Simulation summary

| compound | space group | functional | remark | ΔE (vs. P4/ncc phase) [meV/atom] |
|---|---|---|---|---|
| hexagonal WO3 | P6/mmm | PBE | doubtful: it includes the strain energy of another functional's geometry | 29.97 |